Computed values

When a shorted capacitor of polar (Pca21) Hf0.5Zr0.5O2 (111) between Ir(111) electrodes (6 cation planes thick, ordered alloy, fcc Ir strained to fit the film, abrupt single-domain model, polarization counted from cubic fluorite, polarized from bottom to top, with one O vacancy in the outermost layer at the bottom interface, one per 45 Å², neutral cell) is calculated with r2SCAN+rVV10 (remark: not checked against measurements), the defect formation energy of the vacancy (chemical potential from O2 at 0 K, no correction applied) is 2.99 eV, the number of electrons accepted from the defect by the atoms of the bottom electrode itself, from Bader charge analysis is 0.93 and the net electrons gained by the top electrode's host atoms from the defect (QTAIM) is 0.00.